| crystal | symmetry | system | functional | computed smallest valence-to-conduction band gap at the same k-point [eV] |
|---|---|---|---|---|
| Si5C3 | I-42m, no. 121 | +1.5% [001] uniaxial strain | HSE06 hybrid DFT | 0.975 |